Calculated properties

compound; system; theory; remark; K–N bond-stretching force constant (closest N atom among the neighbours of K and of its original site) [eV/Å²]; longitudinal force constant between K and the 2nd nearest of the N atoms neighboring it or its starting site [eV/Å²]; stretching constant k(K–N) for the 3rd–4th nearest N among atoms neighboring K or its starting site [eV/Å²]; K–N bond-stretching force constant (5th closest N atom among the neighbours of K and of its original site) [eV/Å²]
beta-silicon nitride; potassium-for-silicon substitution (KSi), relaxed off-site K, interstitial–vacancy-like configuration, defect charge -3; DFT (r2SCAN); rough, as a distortion around the defect is nearly unstable; 4.6; 2.9; 1.6; -0.2